First-principles data

We ran r2SCAN+rVV10//rev-vdW-DF2 on the reaction H2O* → OH* + H* on Ru(0001) precovered with 0.6 cymene per nm² (1.59 nm² cell, cymene: p-cymene) (remark: not checked against measurements) and found that its reaction energy E_rxn, non-interacting separate adsorbates is -0.54 eV.
We ran HSE06-D3(BJ)//r2SCAN+rVV10 with a ωB97M-V cluster correction on the etch step (*Ge)GeCl3 → *GeCl + GeCl2(g) (GeCl2 leaving; once the site has reacted with 2 HCl) on H-terminated Ge(111) (one H per surface Ge atom) (in-plane cell area of 1.25 nm²) (remark: r2SCAN+rVV10 missed its lab check on desorption; may include the relief of strain in an etched pit) and found that its reaction energy to separated products is 0.85 eV.
We ran r2SCAN+rVV10//rev-vdW-DF2 on Ni(TMEDA)Cl2* + AlCl3* → Ni(TMEDA)Cl* + AlCl4* on Al-terminated Ni2Al3(10-11) (tmeda: tetramethylethylenediamine) (remark: this method puts whole depositions too far uphill) and found that its reaction energy E_rxn, non-interacting separate adsorbates is 0.15 eV.
When Br transfer from adsorbed MoOBr2 to the Mo/Si-terminated tetragonal MoSi2(110) surface to give MoOBr* and Br* is calculated with rev-vdW-DF2 (remark: this method puts whole depositions too far uphill), the reaction energy E_rxn, non-interacting separate adsorbates is 0.17 eV.
When the reaction H2O2* → 2 OH* on Ir(111) precovered with 2.5 Me-amd per nm² (1.61 nm² cell, Me-amd: N,N'-dimethylacetamidinate) is calculated with rev-vdW-DF2 (remark: not checked against measurements), the reaction energy E_rxn, non-interacting separate adsorbates is -2.23 eV.
We ran rev-vdW-DF2 on r2SCAN+rVV10 geometries on the reaction Si-H + HCl → Si-Cl + H2 of one molecule with one Si-H bond in silicon-rich amorphous SiN:H network in which H makes up 13% of the atoms (Si52N56H16 cell) (lowest of all such bonds tested) (remark: the same calculation in r2SCAN+rVV10 missed its lab check on reaction energies; the glass is a bond-switching model) and found that its ΔE_rxn (vs. free molecule + empty glass, by-product removed to the gas phase, negative = favourable) is -1.27 eV.
We ran RPBE//rev-vdW-DF2 on the reaction Si2H6* → 2 SiH3* on Co/Si-terminated CoSi(100) precovered with 1.9 (Cp) per nm² (1.56 nm² cell) (remark: not checked against measurements; it may split as it lands) and found that its reaction energy E_rxn, non-interacting separate adsorbates is -0.27 eV.
When the reaction Ta((CH3)3CN)(N(CH3)2)2(NH2)* + H* → Ta((CH3)3CN)(N(CH3)2)(NH2)* + HN(CH3)2* on N-terminated ε-TaN(10-11) is calculated with RPBE//rev-vdW-DF2 (remark: this method puts whole depositions too far uphill), the reaction energy E_rxn, non-interacting separate adsorbates is -0.34 eV.
When the etch step H(g) → H (on its neighbour Si), with the surface's Ge-Si parted (the first reaction of H• near the Ge-Si back bond of (*Si)2GeF2; once the site has reacted with 1 F2) on Si0.5Ge0.5(100)-(2×1), with one F on each dimer atom (near the site: one Si atom starts bonded to Si at 2.35, Ge at 2.39, Ge at 2.39, Ge at 2.40 Å, 1.22 nm² cell) is calculated with HSE06-D3(BJ)//r2SCAN+rVV10 (remark: not checked against measurements; one random arrangement of the alloy), the reaction energy with the separated reactants as the zero of energy is -0.90 eV.
When the reaction Cl(g) + H* → HCl(g) (abstraction by a radical) at a surface Si atom on H-covered Si(111) (1.15 nm² cell) is calculated with r2SCAN+rVV10 (remark: not checked against measurements; other bonds change too), the net energy change from isolated reactants to isolated products is -1.09 eV, the E(adsorbed products before desorption) − E(separated reactants) is -1.30 eV and the energy required to desorb the gaseous product is 0.21 eV.
When the elementary step CCHCH2CHC* + O* → CCHCHCHC* + OH* on Pt(111) is calculated with optB88-vdW//rev-vdW-DF2 (remark: not checked against measurements), the reaction energy E_rxn, non-interacting separate adsorbates is 0.04 eV.
When the conversion of adsorbed Rh(acac) into adsorbed Rh(CH3C(O)CHC(CH2)O) and adsorbed H on Rh(100) (acac: acetylacetonate) is calculated with rev-vdW-DF2 (remark: this method puts whole depositions too far uphill), the reaction energy E_rxn, non-interacting separate adsorbates is -0.39 eV.
When the reaction CHNH* → CNH* + H* on Al/Cu-terminated η2-CuAl(001) (axes b < c < a) is calculated with optB88-vdW//rev-vdW-DF2 (remark: not checked against measurements), the reaction energy E_rxn, non-interacting separate adsorbates is 1.12 eV.
We ran r2SCAN+rVV10//rev-vdW-DF2 on the reaction Ru(chd)* → Ru(cyclo[CH2CHCHCHCHCH])* + H* on Al/Ru-terminated RuAl(110) (chd: 1,3-cyclohexadiene) (remark: this method puts whole depositions too far uphill; an adsorbate's ring lies on the surface, and has nearly left its metal; the slab's lower magnetic state isn't used) and found that its reaction energy E_rxn, non-interacting separate adsorbates is -0.76 eV.
We ran RPBE//rev-vdW-DF2 on the reaction SiClI2* → SiClI* + I* on Si-terminated Mo5Si3(110) (remark: not checked against measurements) and found that its reaction energy E_rxn, non-interacting separate adsorbates is -1.37 eV.
When CHCHNH2* → CHCHNH* + H* on the Ni/Si-terminated NiSi(010) surface (lattice parameters b < a < c) is calculated with RPBE//rev-vdW-DF2 (remark: not checked against measurements), the reaction energy E_rxn, non-interacting separate adsorbates is -0.56 eV.